Formula; Space group; Method; Computed Eg^dir [eV]
LiSi₂N₃; Cmc2₁; PBEsol+D3; 5.618